Computed values

According to r²SCAN, a freestanding sheet of Cr2Te2P (remark: not the ground state) has a mean distance to the nearest neighbour of 2.573 Å, a height between the outermost atoms of 5.983 Å, a lattice constant a of 3.663 Å and a mean distance from the Cr site to its 6 nearest neighbours of 2.595 Å.
According to GGA-PBE, rhombohedral Li2NbBiO6 in No. 146 (+3.6% biaxial strain in the (0001) plane, other dimensions held) has a mean distance to the nearest neighbour of 2.063 Å, a shortest distance from Li to its first shell of neighbours of 2.181 Å and a longest distance from Li to its first shell of neighbours of 2.431 Å.
At the GGA-PBE level, tetragonal In5AlP6 in No. 115 (+2.4% uniaxial strain along [001], other dimensions held) shows a mean distance to the nearest neighbour of 2.554 Å, a shortest distance from In to its first shell of neighbours of 2.589 Å and a longest distance from In to its first shell of neighbours of 2.599 Å.
According to DFT-LDA, hexagonal K5AuPSb in No. 186 (on the lattice of K5AuPAs) has a mean distance to the nearest neighbour of 2.904 Å and a mean distance from the Sb site to its first shell of neighbours of 2.636 Å.
According to GGA-PBEsol, Ti3W3Ru7 in R3m (+2.4% biaxial strain in the (0001) plane, other dimensions held) has a mean distance to the nearest neighbour of 2.614 Å, a shortest distance from W to its first shell of neighbours of 2.659 Å and a longest distance from W to its first shell of neighbours of 3.258 Å.
According to r²SCAN, monoclinic CuGaSiO4 in No. 9 (+1% biaxial strain in the (001) plane, other dimensions held) has a mean distance to the nearest neighbour of 1.695 Å, a shortest distance from Si to its first shell of neighbours of 1.598 Å and a longest distance from Si to its first shell of neighbours of 1.695 Å.
According to GGA-PBE, triclinic ScAlGa6O12 in No. 1 (+1.5% biaxial strain in the (001) plane, other dimensions held) has a mean distance to the nearest neighbour of 1.894 Å, a shortest distance from Ga to its first shell of neighbours of 1.868 Å and a longest distance from Ga to its first shell of neighbours of 2.339 Å.
At the PBE+D3(BJ) level, VSn3S6Se2 in P2/m (+1.6% biaxial strain in the (001) plane, other dimensions held) shows a mean distance to the nearest neighbour of 2.537 Å, a shortest distance from V to its first shell of neighbours of 2.436 Å and a longest distance from V to its first shell of neighbours of 2.508 Å.
At the r²SCAN level, rhombohedral HfSiC2 in No. 160 (+2.25% shear strain between [11-20] and [1-100]) shows a mean distance to the nearest neighbour of 1.960 Å, a shortest distance from Hf to its first shell of neighbours of 2.090 Å and a longest distance from Hf to its first shell of neighbours of 2.213 Å.
At the GGA-PBEsol level, cubic Sr2FeSeO6 in No. 225 (on the lattice of Sr2FeSO6) shows a mean distance to the nearest neighbour of 2.036 Å and a mean distance from the Se site to its 6 nearest neighbours of 1.871 Å.
According to GGA-PBEsol, a freestanding sheet of Sc2Se2Te has a mean distance to the nearest neighbour of 2.720 Å, a height between the outermost atoms of 6.418 Å, a lattice constant a of 3.883 Å and a mean distance from the Sc site to its 6 nearest neighbours of 2.761 Å.
At the GGA-PBEsol level, ZrTiN2 in P4/mmm (+2.25% biaxial strain in the (100) plane, other dimensions held) shows a mean distance to the nearest neighbour of 2.231 Å, a shortest distance from Zr to its first shell of neighbours of 2.231 Å and a longest distance from Zr to its first shell of neighbours of 2.246 Å.
At the r²SCAN level, orthorhombic NiSb2 (nickel diantimonide) in No. 58 (+1.6% biaxial strain in the (010) plane, other dimensions held) shows a mean distance to the nearest neighbour of 2.557 Å, a shortest distance from Sb to its first shell of neighbours of 2.557 Å and a longest distance from Sb to its first shell of neighbours of 2.911 Å.
At the GGA-PBEsol level, trigonal PbSiGe2 in No. 156 (on the lattice of SnSiGe2) shows a mean distance to the nearest neighbour of 2.483 Å and a mean distance from the Pb site to its 4 nearest neighbours of 2.622 Å.
At the DFT-LDA level, a freestanding sheet of Sc2Ge2Se5 (+1% biaxial strain in its plane) shows a mean distance to the nearest neighbour of 2.675 Å, a height between the outermost atoms of 12.45 Å, a shortest distance from Se to its first shell of neighbours of 2.575 Å and a longest distance from Se to its first shell of neighbours of 2.829 Å.
According to r²SCAN, tetragonal copper(I) tetraiodomercurate(II) (+2.4% biaxial strain in the (100) plane, other dimensions held) has a mean distance to the nearest neighbour of 2.666 Å, a shortest distance from I to its first shell of neighbours of 2.631 Å and a longest distance from I to its first shell of neighbours of 2.876 Å.